Computed values

- In3GaAl2P6 (Pm), neutral Al_P defect (site 3 of 6), 24-atom supercell, referenced to the pure elements: HSE06 hybrid DFT (remark: doubtful: it includes the strain energy of another functional's geometry) E_f 3.8 eV
- SrHfIr2Al (I-4m2), neutral V_Hf defect, 25-atom supercell, referenced to the pure elements: r2SCAN meta-GGA E_f 3.3 eV
- 1T-TiS2 (P-3m1), Ca_Ti defect, substituted fraction x = 1/9: r2SCAN meta-GGA (remark: doubtful: it includes the strain energy of another functional's geometry) energy of substitution 2.3 eV
- FeCuSb2Te2 (Pmc2_1): DFT (PBEsol) (remark: not the ground state) incompressibility 48 GPa
- EuTiO3Cl, film, in (100) orientation,, ~9 Å thick, outermost O replaced by S: DFT (PBEsol) mean nearest-neighbour distance 2.118 angstrom, vertical distance between the top and bottom atoms 10.66 angstrom, minimum distance d_min from a substitution site to any atom in the rest of the slab 2.585 angstrom
- Pb7SeTe6 (I4/mmm), neutral Pb vacancy (site 3 of 4), 28-atom cell: vdW-DF2 calculated maximum gap around the Fermi energy 0.333 eV, calculated HOMO-LUMO energy gap ΔEHL 0.333 eV
- MgMn2O8 (P-3m1): r2SCAN+D3(BJ) lattice constant a 5.552 angstrom, unit-cell edge length c 5.527 angstrom, density ρ 2.951 g cm⁻³, mean nearest-neighbour distance 1.629 angstrom, mean layer spacing 5.527 angstrom
- lacroixite (NaAlPO4F), Si_P defect, substituted fraction x = 1/4: r2SCAN meta-GGA net magnetic moment of the simulation cell (spin only) 1 μ_B, maximum site-projected spin moment 0.278 μ_B
- Pd2Ni3 (R-3m): DFT (PBEsol) calculated E_gap 0.0 eV
- ZrRuSi (Cc), neutral V_Si defect (next to 3 Ru and 6 Zr), 36-atom supercell, referenced to the pure elements: DFT (PBEsol) E_f 4.0 eV
- BaCu3O4 (Cmmm), Mn_Cu defect (site 2 of 2), substituted fraction x = 1/12: DFT (PBEsol) (remark: doubtful: the moment doesn't fit the electron count, so bands are partly filled on this k-mesh) mean density of states in a window of roughly ±0.4 eV centred on EF 0.311 states/eV per atom, spin polarization ratio near the Fermi energy -2.88 %, net magnetic moment of the simulation cell (spin only) 5.615 μ_B, maximum site-projected spin moment 3.122 μ_B
- Ba2Zn4InGe3 (P-4m2), neutral Ge vacancy (4-fold site), 30-atom cell: r2SCAN meta-GGA mean density of states in a window of roughly ±0.4 eV centred on EF 0.296 states/eV per atom
- HfTa2MoC4 (C2/m): r2SCAN+SOC (remark: doubtful: it includes the strain energy of another functional's geometry) formation energy -0.6 eV atom⁻¹
- KTlAu2Te2 (P-3m1), (11-20) surface, 7.0 Å film: DFT (PBEsol) conduction band minimum below the vacuum level 3.6 eV
- VWRh4 (P2/m): HSE06 hybrid DFT (remark: doubtful: it includes the strain energy of another functional's geometry) formation energy referenced to the I4/mmm phases of WRh2 and VRh2 -3.907 meV atom⁻¹
- ZrTaC (C2/m), (110) slab, 6.1 Å thick layer: r2SCAN meta-GGA electron work function 2.9 eV